Relaxed structures from a DFT study of P on B's site at the As core of the 90° Shockley partial in BAs (F-43m)

They can include metastable forms and reference structures, such as a clean host or a free molecule. Learned potentials proposed many of the starting structures, and made any amorphous part.

The defect in the dipole's cell (As288B287P, charge +1), relaxed in r2SCAN:
576
Lattice="16.5858 -16.6472 0.0114 18.557 16.6472 -0.0169 0 0 13.5337" pbc="T T T"
As 17.348 -14.207 0.027
B 19.257 -13.496 0.027
As 13.305 -11.434 0.01
As 19.16 -11.425 0.019
B 15.255 -10.732 0.021
B 21.075 -10.707 0.013
As 9.276 -8.668 0.012
As 15.21 -8.651 0.014
As 21.039 -8.656 0.01
B 17.166 -7.964 0.015
As 17.178 -5.888 0.014
As 22.971 -5.937 0.003
B 24.909 -5.304 0.019
B 7.257 -5.172 0.01
B 13.264 -5.175 0.009
B 19.138 -5.204 0.011
As 24.928 -3.28 0.019
As 30.623 -3.182 0.018
As 7.194 -3.078 0.005
As 13.34 -3.086 0.011
As 19.212 -3.131 0.013
B 26.836 -2.595 0.034
B 21.175 -2.451 0.006
B 3.222 -2.431 0.027
B 15.352 -2.415 0.012
As 32.35 -0.384 0.005
As 15.566 -0.339 0.025
B 30.395 0.256 -0.002
B 1.007 0.352 0.038
B 17.547 0.351 0.009
As 17.782 2.425 0.011
As 6.499 2.487 0.009
As 12.065 2.554 0.024
B 19.768 3.118 0.007
B 32.006 3.142 0.007
B 13.999 3.18 0.01
As 25.823 5.119 0
As 14.076 5.232 0.008
As 19.882 5.194 0.007
B 16.018 5.908 0.006
B 21.865 5.875 0.008
As 16.051 7.97 0.005
As 21.902 7.961 0.006
B 12.19 8.65 0.008
B 17.993 8.662 0.003
B 23.872 8.652 0.007
As 12.177 10.694 0.018
As 17.976 10.734 0.002
As 23.86 10.75 0.003
B 14.096 11.404 0.002
B 19.916 11.431 0.003
As 19.843 13.508 0.004
B 15.942 14.179 0.001
As 3.003 -0.34 0.069
B 6.749 0.392 0.081
B 11.605 0.57 0.298
B 9.953 0.564 0.995
As 9.329 2.541 1.529
As 10.305 -3.006 1.592
B 7.37 5.968 1.645
As 14.446 -14.224 1.715
B 16.362 -13.498 1.718
As 16.251 -11.426 1.712
As 22.047 -11.397 1.695
B 12.297 -10.772 1.71
B 18.184 -10.73 1.71
As 12.244 -8.654 1.701
As 18.141 -8.658 1.706
As 23.935 -8.648 1.678
B 8.285 -7.965 1.708
B 14.223 -7.965 1.709
B 20.08 -7.966 1.703
B 25.88 -8.001 1.695
As 25.875 -5.973 1.701
As 14.23 -5.87 1.709
As 20.088 -5.903 1.703
As 8.29 -5.837 1.698
B 27.796 -5.272 1.724
B 16.212 -5.194 1.708
B 22.033 -5.231 1.697
B 10.28 -5.126 1.651
As 22.086 -3.168 1.699
As 27.783 -3.222 1.737
As 4.249 -3.104 1.72
As 16.288 -3.112 1.713
B 24.032 -2.522 1.703
B 29.68 -2.477 1.709
B 6.205 -2.367 1.731
B 12.385 -2.354 1.685
B 18.273 -2.428 1.707
As 18.447 -0.351 1.71
As 24.12 -0.44 1.692
As 29.393 -0.411 1.69
B 20.429 0.338 1.694
B 33.259 0.338 1.697
B 14.69 0.365 1.73
As 26.417 2.216 1.73
As 14.896 2.443 1.704
As 20.71 2.408 1.7
As 3.653 2.454 1.712
P 28.819 2.86 1.705
B 16.856 3.128 1.704
B 22.744 3.078 1.698
B 5.529 3.195 1.691
B 11.181 3.306 1.685
As 16.961 5.201 1.699
As 22.841 5.166 1.7
As 11.206 5.311 1.692
As 28.832 5.256 1.697
B 24.846 5.827 1.707
B 13.143 5.941 1.695
B 18.923 5.893 1.699
As 13.158 7.98 1.697
As 18.963 7.969 1.697
As 24.872 7.951 1.699
B 15.089 8.665 1.695
B 20.923 8.662 1.697
As 15.07 10.723 1.693
As 20.911 10.746 1.696
B 16.996 11.421 1.693
B 22.866 11.454 1.697
As 16.925 13.488 1.691
B 18.839 14.197 1.694
As 18.639 16.29 1.7
As 12.727 -0.282 1.77
B 26.115 0.204 1.809
B 3.977 0.374 1.773
As 6.041 -0.268 1.87
As 9.848 -0.237 3.029
B 9.405 -2.3 3.293
B 8.357 3.277 3.251
As 8.335 5.3 3.315
As 17.353 -14.206 3.412
B 13.457 -13.505 3.409
B 19.26 -13.49 3.412
As 13.309 -11.435 3.41
As 19.161 -11.423 3.402
B 15.258 -10.733 3.402
B 21.08 -10.719 3.394
As 9.276 -8.668 3.403
As 15.213 -8.653 3.4
As 21.042 -8.663 3.392
B 11.253 -7.952 3.392
B 17.168 -7.966 3.398
B 22.972 -7.981 3.377
As 17.18 -5.89 3.398
As 22.971 -5.942 3.385
As 11.258 -5.831 3.372
B 24.912 -5.316 3.385
B 13.252 -5.16 3.402
B 19.139 -5.204 3.395
B 7.308 -5.112 3.4
As 24.92 -3.297 3.388
As 30.637 -3.185 3.389
As 13.307 -3.062 3.411
As 19.213 -3.133 3.396
As 7.3 -2.974 3.395
B 21.173 -2.453 3.392
B 3.206 -2.435 3.404
B 15.335 -2.408 3.41
As 21.317 -0.378 3.388
As 32.369 -0.383 3.392
As 2.986 -0.342 3.42
As 15.54 -0.332 3.449
B 23.27 0.283 3.38
B 30.407 0.263 3.365
B 1.013 0.354 3.401
B 11.789 0.395 3.445
B 17.541 0.353 3.423
As 23.654 2.346 3.425
As 17.784 2.427 3.4
As 12.027 2.483 3.373
As 6.476 2.556 3.397
B 13.975 3.144 3.392
B 19.772 3.119 3.395
As 25.826 5.12 3.422
As 14.063 5.212 3.386
As 19.885 5.197 3.391
B 27.823 5.844 3.421
B 16.011 5.895 3.389
B 21.871 5.881 3.391
B 10.255 5.971 3.376
As 10.255 7.996 3.384
As 16.046 7.961 3.385
As 21.91 7.972 3.387
B 12.194 8.654 3.387
B 17.99 8.656 3.388
B 23.887 8.671 3.388
As 12.184 10.694 3.393
As 17.974 10.728 3.385
As 23.887 10.783 3.384
B 14.102 11.403 3.387
B 19.912 11.427 3.386
As 19.836 13.503 3.385
B 15.953 14.179 3.384
B 26.821 -2.593 3.462
As 30.139 2.311 3.544
B 25.76 2.996 3.489
As 26.544 -0.597 3.705
B 6.93 0.561 3.696
B 8.573 0.555 4.404
As 24.246 -0.561 4.942
As 9.194 2.522 4.929
As 10.292 -3.005 5.043
B 7.377 5.957 5.031
As 14.444 -14.224 5.119
B 16.364 -13.5 5.107
As 16.249 -11.427 5.099
As 22.044 -11.387 5.094
B 12.292 -10.746 5.094
B 18.183 -10.731 5.095
As 12.257 -8.651 5.084
As 18.14 -8.66 5.091
As 23.939 -8.65 5.065
B 8.283 -7.966 5.098
B 14.225 -7.958 5.089
B 20.079 -7.969 5.085
B 25.876 -7.984 5.083
As 25.874 -5.953 5.089
As 14.238 -5.87 5.087
As 20.088 -5.908 5.086
As 8.29 -5.843 5.088
B 27.81 -5.302 5.102
B 16.218 -5.193 5.089
B 22.031 -5.239 5.078
B 10.274 -5.127 5.069
As 27.799 -3.273 5.12
As 22.082 -3.189 5.08
As 4.229 -3.122 5.088
As 16.301 -3.115 5.092
B 24.024 -2.574 5.071
B 29.671 -2.515 5.081
B 6.164 -2.37 5.085
B 18.286 -2.426 5.09
B 12.336 -2.348 5.124
As 18.479 -0.351 5.102
As 29.529 -0.425 5.055
B 20.455 0.343 5.09
B 33.289 0.34 5.081
B 3.856 0.371 5.128
As 26.995 2.325 5.133
As 14.88 2.443 5.095
As 20.71 2.415 5.092
As 3.649 2.46 5.094
B 16.851 3.124 5.089
B 22.724 3.097 5.1
B 28.965 3.088 5.122
B 5.533 3.215 5.094
B 11.131 3.178 5.06
As 11.178 5.238 5.062
As 16.959 5.2 5.083
As 22.838 5.179 5.086
As 28.89 5.174 5.09
B 13.122 5.906 5.075
B 18.923 5.889 5.083
B 24.839 5.855 5.096
As 13.147 7.958 5.076
As 18.963 7.966 5.08
As 24.868 7.963 5.083
B 15.085 8.646 5.075
B 20.922 8.656 5.081
As 15.073 10.703 5.071
As 20.907 10.739 5.077
B 16.997 11.416 5.077
B 22.859 11.442 5.076
As 16.933 13.487 5.075
B 18.849 14.198 5.08
As 18.672 16.293 5.087
As 5.806 -0.287 5.176
As 12.494 -0.258 5.246
B 27.563 0.287 5.229
B 14.571 0.372 5.153
As 8.679 -0.267 6.408
B 9.139 -2.33 6.668
As 21.425 -0.378 6.742
B 23.467 0.298 6.719
B 30.424 0.287 6.739
As 23.746 2.365 6.747
B 8.353 3.257 6.662
As 8.326 5.284 6.718
As 17.353 -14.206 6.803
B 19.261 -13.493 6.797
As 13.297 -11.442 6.789
As 19.164 -11.42 6.788
B 15.248 -10.736 6.789
B 21.08 -10.7 6.781
As 9.283 -8.679 6.785
As 15.209 -8.653 6.784
As 21.046 -8.646 6.778
B 11.257 -7.963 6.771
B 17.166 -7.963 6.783
B 22.982 -7.961 6.76
As 11.272 -5.854 6.753
As 17.182 -5.886 6.783
As 22.989 -5.913 6.77
B 24.935 -5.258 6.781
B 7.257 -5.171 6.779
B 13.263 -5.174 6.778
B 19.144 -5.201 6.779
As 24.968 -3.208 6.79
As 30.648 -3.223 6.759
As 7.193 -3.078 6.773
As 13.341 -3.086 6.78
As 19.225 -3.126 6.781
B 26.914 -2.587 6.832
B 3.223 -2.431 6.796
B 15.353 -2.414 6.782
B 21.197 -2.448 6.773
As 32.375 -0.378 6.763
As 3.01 -0.339 6.844
As 15.571 -0.338 6.797
B 1.02 0.354 6.818
B 6.749 0.392 6.849
B 17.557 0.352 6.785
As 17.786 2.426 6.783
As 30.012 2.363 6.804
As 6.499 2.487 6.776
As 12.064 2.554 6.791
B 25.825 3.015 6.777
B 19.774 3.117 6.783
B 31.954 3.127 6.785
B 13.997 3.182 6.776
As 25.847 5.13 6.77
As 14.075 5.233 6.773
As 19.885 5.194 6.777
B 27.839 5.845 6.772
B 10.253 5.949 6.751
B 16.018 5.909 6.772
B 21.868 5.875 6.78
As 10.253 7.98 6.756
As 16.051 7.97 6.771
As 21.903 7.961 6.775
B 12.194 8.636 6.769
B 17.993 8.662 6.771
B 23.872 8.653 6.776
As 12.185 10.672 6.777
As 17.977 10.732 6.77
As 23.86 10.751 6.771
B 14.107 11.375 6.758
B 19.917 11.431 6.771
As 19.845 13.507 6.774
B 15.95 14.176 6.762
As 27.22 -0.587 7.069
B 11.603 0.57 7.065
B 9.951 0.564 7.762
As 29.483 -0.559 8.334
As 9.329 2.54 8.296
As 23.935 -8.647 8.446
B 10.28 -5.125 8.418
As 10.305 -3.006 8.359
B 7.369 5.969 8.411
As 14.426 -14.218 8.484
B 16.351 -13.5 8.486
As 16.247 -11.427 8.479
As 22.047 -11.395 8.463
B 12.261 -10.782 8.475
B 18.182 -10.728 8.477
As 12.24 -8.67 8.468
As 18.143 -8.655 8.473
B 8.289 -7.964 8.475
B 14.215 -7.967 8.475
B 20.084 -7.959 8.47
B 25.877 -8 8.459
As 25.873 -5.971 8.468
As 14.231 -5.872 8.476
As 20.099 -5.893 8.47
As 8.291 -5.839 8.464
B 27.81 -5.331 8.492
B 16.213 -5.192 8.475
B 22.048 -5.214 8.464
As 27.81 -3.313 8.521
As 4.249 -3.105 8.489
As 16.295 -3.111 8.479
As 22.119 -3.146 8.468
B 29.706 -2.583 8.457
B 24.073 -2.486 8.479
B 6.205 -2.367 8.499
B 12.384 -2.353 8.452
B 18.285 -2.426 8.474
As 18.488 -0.352 8.472
As 24.252 -0.403 8.465
As 12.727 -0.281 8.536
B 20.5 0.337 8.459
B 33.248 0.342 8.466
B 3.98 0.374 8.544
B 14.689 0.367 8.496
As 26.741 2.312 8.507
As 14.894 2.445 8.471
As 20.743 2.408 8.464
As 3.655 2.454 8.481
B 28.868 2.98 8.467
B 16.854 3.13 8.471
B 22.781 3.07 8.466
B 5.531 3.196 8.459
B 11.18 3.305 8.452
As 28.833 5.118 8.461
As 16.96 5.203 8.466
As 22.856 5.162 8.465
As 11.205 5.31 8.458
B 24.857 5.833 8.473
B 13.143 5.938 8.462
B 18.923 5.894 8.466
As 13.159 7.974 8.465
As 18.963 7.97 8.464
As 24.876 7.953 8.465
B 15.09 8.66 8.463
B 20.922 8.663 8.464
As 15.072 10.715 8.463
As 20.91 10.746 8.464
B 16.995 11.419 8.461
B 22.866 11.454 8.464
As 16.922 13.487 8.459
B 18.836 14.198 8.463
As 18.633 16.29 8.473
As 6.043 -0.268 8.64
B 26.225 0.284 8.589
As 9.848 -0.237 9.796
B 8.357 3.277 10.018
B 22.973 -7.976 10.144
As 11.258 -5.833 10.137
B 9.405 -2.3 10.06
As 32.294 -0.383 10.126
B 30.264 0.291 10.113
As 29.98 2.369 10.126
As 12.027 2.484 10.14
B 31.938 3.117 10.144
As 8.334 5.299 10.081
B 10.254 5.969 10.142
As 10.252 7.993 10.15
B 15.939 14.179 10.149
As 17.35 -14.206 10.174
B 19.258 -13.49 10.178
As 13.291 -11.449 10.163
As 19.161 -11.423 10.168
B 15.245 -10.742 10.167
B 21.08 -10.718 10.161
As 9.281 -8.682 10.162
As 15.208 -8.658 10.164
As 21.043 -8.661 10.158
B 11.251 -7.953 10.153
B 17.165 -7.967 10.163
As 17.183 -5.889 10.163
As 22.976 -5.934 10.154
B 24.915 -5.3 10.154
B 13.252 -5.159 10.167
B 19.144 -5.2 10.161
B 7.309 -5.113 10.165
As 24.942 -3.273 10.165
As 30.635 -3.204 10.176
As 13.308 -3.062 10.176
As 19.227 -3.126 10.161
As 7.301 -2.975 10.162
B 26.857 -2.602 10.202
B 3.204 -2.435 10.172
B 15.336 -2.407 10.173
B 21.193 -2.443 10.16
As 21.389 -0.37 10.169
As 2.982 -0.342 10.189
As 15.547 -0.332 10.208
B 23.371 0.289 10.182
B 1.006 0.354 10.169
B 11.788 0.396 10.211
B 17.552 0.353 10.178
As 17.788 2.426 10.159
As 23.719 2.354 10.186
As 6.477 2.555 10.165
B 25.812 3.011 10.213
B 13.973 3.145 10.159
B 19.777 3.116 10.15
As 25.841 5.125 10.184
As 14.062 5.213 10.155
As 19.888 5.195 10.153
B 27.836 5.84 10.155
B 16.01 5.896 10.157
B 21.874 5.878 10.152
As 16.044 7.963 10.156
As 21.911 7.97 10.152
B 12.196 8.639 10.16
B 17.988 8.657 10.155
B 23.888 8.671 10.153
As 12.185 10.671 10.171
As 17.971 10.729 10.154
As 23.887 10.783 10.151
B 14.1 11.388 10.16
B 19.91 11.427 10.154
As 19.832 13.502 10.153
As 26.636 -0.589 10.365
B 6.931 0.56 10.463
B 8.574 0.555 11.172
As 9.195 2.523 11.697
As 14.428 -14.226 11.845
As 12.256 -8.652 11.845
As 23.936 -8.653 11.831
B 8.283 -7.968 11.85
B 25.874 -7.989 11.848
B 22.029 -5.236 11.847
B 10.274 -5.127 11.833
As 10.293 -3.006 11.809
As 29.461 -0.428 11.846
B 20.449 0.343 11.843
B 33.233 0.337 11.836
As 20.707 2.413 11.846
B 22.717 3.095 11.836
B 28.95 3.09 11.826
B 11.131 3.179 11.827
As 11.178 5.239 11.83
As 16.959 5.2 11.848
As 22.836 5.177 11.848
As 28.885 5.174 11.839
B 13.122 5.906 11.847
B 18.924 5.888 11.846
B 7.376 5.955 11.797
As 18.963 7.965 11.845
As 24.867 7.962 11.848
B 15.082 8.65 11.848
B 20.922 8.655 11.845
As 20.906 10.738 11.843
B 16.992 11.42 11.845
B 22.859 11.441 11.842
As 16.922 13.492 11.844
B 18.841 14.198 11.845
As 18.642 16.29 11.84
B 16.355 -13.504 11.864
As 16.244 -11.43 11.86
As 22.043 -11.389 11.86
B 12.288 -10.747 11.853
B 18.179 -10.733 11.86
As 18.138 -8.661 11.856
B 14.224 -7.959 11.854
B 20.077 -7.97 11.851
As 25.867 -5.96 11.855
As 14.238 -5.871 11.852
As 20.087 -5.908 11.852
As 8.29 -5.844 11.853
B 27.802 -5.303 11.87
B 16.217 -5.193 11.853
As 27.782 -3.274 11.885
As 22.087 -3.181 11.851
As 4.229 -3.123 11.855
As 16.301 -3.115 11.855
B 24.029 -2.568 11.857
B 29.649 -2.509 11.857
B 6.164 -2.371 11.851
B 18.285 -2.426 11.851
B 12.336 -2.348 11.889
As 24.288 -0.547 11.862
As 18.478 -0.351 11.857
As 5.806 -0.288 11.942
B 27.534 0.296 11.931
B 3.856 0.37 11.892
B 14.572 0.372 11.914
As 26.982 2.327 11.877
As 14.881 2.442 11.859
As 3.648 2.459 11.859
B 16.852 3.123 11.85
B 5.532 3.213 11.86
B 24.836 5.854 11.851
As 13.146 7.958 11.851
As 15.067 10.71 11.85
As 12.495 -0.258 12.01
As 8.68 -0.267 13.175
B 9.14 -2.331 13.434
As 30.131 2.309 13.389
B 8.353 3.257 13.429
B 11.257 -7.964 13.533
B 22.971 -7.977 13.527
As 11.271 -5.853 13.518
As 26.6 -0.587 13.512
As 21.346 -0.376 13.529
B 23.324 0.281 13.502
As 23.658 2.345 13.507
B 25.747 2.994 13.494
As 8.326 5.285 13.485
B 27.819 5.845 13.51
B 10.253 5.95 13.518
As 10.253 7.982 13.524
